crystal, symmetry, system, method, remark, result
Zn3(AsO4)2, P21/c, interstitial As, DD-RSH-CAM, further charges may be stable, (+3/+1) charge transition level above the VBM 4.56 eV; (+3/+1) charge transition level below the CBM 2.17 eV; (+1/0) charge transition level above the VBM 6.68 eV; donor ionization energy (+1/0) 0.05 eV
alpha-CaF2, -, V_{Ca}-F_{i} pair, r2SCAN meta-GGA, the host may rearrange around v_Ca–F_i(+2); the host may rearrange around v_Ca–F_i(+1), (+2/+1) charge transition level above the VBM -0.41 eV
monoclinic Li2B6O9F2, Cc, "Be_{B} defect, 4a (0.04, 0.37, 0.6)", DD-RSH-CAM, further charges may be stable, acceptor ionization energy (0/−1) 3.77 eV; (0/−1) charge transition level below the CBM 7.52 eV
wurtz-kesterite ZnCu2SiS4, -, "Zn_{Cu} defect, 2a (0.25, 0.33, 0.75)", r²SCAN with HSE06 band edges, further charges may be stable, (+1/−1) charge transition level above the VBM 2.55 eV; (+1/−1) charge transition level below the CBM 0.51 eV
triclinic ordered Hf0.5Zr0.5O2, P-1, H_{i} defect, HSE06 hybrid DFT, -, (+1/−1) charge transition level above the VBM 4.02 eV; (+1/−1) charge transition level below the CBM 1.41 eV
orthorhombic Sb2Se3, Pnma, "Zn on Sb's site, site 4c at 0.03 0.25 0.17", r²SCAN+rVV10 with HSE06 band edges, -, (+1/−1) charge transition level above the VBM 0.32 eV; (+1/−1) charge transition level below the CBM 1.09 eV
CuAu-I ordered In0.5Ga0.5As, P-4m2, "Be_{Ga}-V_{As} pair, compositionally ordered alloy", r2SCAN meta-GGA, -, (+2/0) charge transition level above the VBM -0.21 eV
SrGa2O4, P21/c, "Ga vacancy, site 4e at 0.3 0.59 0.89", HSE06 hybrid DFT, further charges may be stable, (+3/+1) charge transition level above the VBM 1.62 eV; (+3/+1) charge transition level below the CBM 3.31 eV; (+1/−1) charge transition level above the VBM 2.05 eV; (+1/−1) charge transition level below the CBM 2.88 eV; (−1/−3) charge transition level above the VBM 2.99 eV; (−1/−3) charge transition level below the CBM 1.94 eV
orthorhombic YLaTe3, Cmcm, Mg_{La} defect, HSE06 hybrid DFT, -, acceptor ionization energy (0/−1) 0.02 eV; (0/−1) charge transition level below the CBM 0.55 eV
monoclinic ordered Mg0.125Zn0.875O, Cm, "Cl_{O} defect, 2a (0.28, 0, 0.67)", r²SCAN with HSE06 band edges, -, (+1/0) charge transition level above the VBM 2.77 eV; donor ionization energy (+1/0) 0.04 eV
monoclinic LaSbS2Br2, P2_1/c, "V_{S} defect, 4e (0.16, 0.07, 0.81)", DD-RSH-CAM, -, (+2/+1) charge transition level above the VBM 1.46 eV; (+2/+1) charge transition level below the CBM 2.03 eV; (+1/0) charge transition level above the VBM 1.57 eV; donor ionization energy (+1/0) 1.92 eV
CdZnSe2, R3m, Al on Zn's site, HSE06 hybrid DFT, -, (+1/0) charge transition level above the VBM 1.71 eV; donor ionization energy (+1/0) 0.02 eV
Y4Hf3O12, P-1, interstitial Hf, HSE06 hybrid DFT, -, (+4/+2) charge transition level above the VBM 4.42 eV; (+4/+2) charge transition level below the CBM 1.70 eV; (+2/+1) charge transition level above the VBM 4.91 eV; (+2/+1) charge transition level below the CBM 1.21 eV
FeSi-type RuSi, P2_13, Al_{Si} defect, r²SCAN with HSE06 band edges, -, acceptor ionization energy (0/−1) 0.01 eV; (0/−1) charge transition level below the CBM 0.73 eV
chalcopyrite SnCdAs2, -, In_{Cd} defect, r²SCAN+rVV10 with HSE06 band edges, further charges may be stable, (+1/0) charge transition level above the VBM 0.27 eV; donor ionization energy (+1/0) 0.00 eV
Ba2CaWO6, I4/m, Ca on Ba's site, HSE06 hybrid DFT, -, (+2/0) charge transition level above the VBM 0.84 eV; (+2/0) charge transition level below the CBM 3.49 eV
tetragonal AlPd2Ti2Sb, I-42d, V_{Ti} defect, HSE06 hybrid DFT, -, (−3/−4) charge transition level above the VBM 0.71 eV; (−3/−4) charge transition level below the CBM 0.16 eV
rock salt PbTe, -, F_{Te} defect, r²SCAN+rVV10 with HSE06 band edges, -, (+1/−1) charge transition level above the VBM 0.88 eV; (+1/−1) charge transition level below the CBM 0.27 eV
monoclinic TaLi5O5, C2/m, "V_{Li} defect, 2a (0, 0, 0)", HSE06 hybrid DFT, -, acceptor ionization energy (0/−1) 0.84 eV; (0/−1) charge transition level below the CBM 4.53 eV
Ba4Sb6O19, I23, Sb vacancy, HSE06 hybrid DFT, -, (−1/−3) charge transition level above the VBM 1.69 eV; (−1/−3) charge transition level below the CBM 1.09 eV; (−3/−5) charge transition level above the VBM 2.55 eV; (−3/−5) charge transition level below the CBM 0.23 eV
Ca2TiO4, Pnma, "Sm on Ca's site, site 4c at 0.22 0.25 0.49", HSE06 hybrid DFT, further charges may be stable; 4f levels left out, (+1/0) charge transition level above the VBM 5.09 eV; donor ionization energy (+1/0) 0.74 eV
θ-Al2O3, -, Ga_{Al}-H_{i} pair, PBE0, -, (+1/−1) charge transition level above the VBM 4.72 eV
monoclinic ZrO2, -, C_{O}-Ta_{Zr} pair, PBE0, the host may rearrange around C_O–Ta_Zr(+7); C_O–Ta_Zr(+7) may not be converged, (+7/+5) charge transition level above the VBM 2.41 eV
orthorhombic CsAsSe2, Pbca, Se_{i} defect, r²SCAN+rVV10 with HSE06 band edges, further charges may be stable, (0/−2) charge transition level above the VBM 1.37 eV; (0/−2) charge transition level below the CBM 0.63 eV
alpha-TeO2, -, O_{i} defect, HSE06 hybrid DFT, further charges may be stable, (0/−2) charge transition level above the VBM 1.66 eV; (0/−2) charge transition level below the CBM 2.50 eV
rutile GeO2, P4_2/mnm, N_{O}-V_{O} pair, r2SCAN meta-GGA, -, (+2/+1) charge transition level above the VBM 0.44 eV; (+1/−1) charge transition level above the VBM 2.16 eV
bixbyite In2O3, Ia-3, N on O's site next to Zn on In's site, PBE0, -, (+4/+3) charge transition level above the VBM 1.28 eV; (+3/+2) charge transition level above the VBM 1.64 eV; (+2/+1) charge transition level above the VBM 2.38 eV; (+1/−1) charge transition level above the VBM 2.61 eV
alpha-quartz SiO2, P3_221, Ga_{Si}-Hf_{Si} pair, PBE0, Ga_Si–Hf_Si(0) has rearranged away from the named sites; Ga_Si–Hf_Si(-1) is lower with its parts further apart, acceptor ionization energy (0/−1) 2.30 eV
calcite-type InBO3, R-3c, interstitial O, r²SCAN with HSE06 band edges, -, (−1/−2) charge transition level above the VBM 2.90 eV; (−1/−2) charge transition level below the CBM 1.80 eV
MgO, -, V_{O} defect, HSE06 hybrid DFT, further charges may be stable, (+2/+1) charge transition level above the VBM 2.52 eV; (+2/+1) charge transition level below the CBM 4.02 eV; (+1/0) charge transition level above the VBM 3.77 eV; donor ionization energy (+1/0) 2.77 eV
monoclinic Al2Si2O7, C2/c, "V_{O} defect, 8f (0.21, 0.42, 0.11)", r²SCAN with HSE06 band edges, further charges may be stable, (+2/0) charge transition level above the VBM 3.48 eV; (+2/0) charge transition level below the CBM 3.70 eV
Sr2Bi2O5, P21/m, "Sr on Bi's site, site 2e at 0.62 0.25 0.04", DD-RSH-CAM, -, (+2/+1) charge transition level above the VBM 1.30 eV; (+2/+1) charge transition level below the CBM 2.77 eV; (+1/−1) charge transition level above the VBM 1.93 eV; (+1/−1) charge transition level below the CBM 2.14 eV